First-principles data

ordered HgSe0.75Te0.25 [No. 156]
functional: DFT-PBEsol
density: 7.960 g/cm³
lattice constant a: 4.413 Å
mean distance from the Hg site to its 4 nearest neighbours: 2.705 Å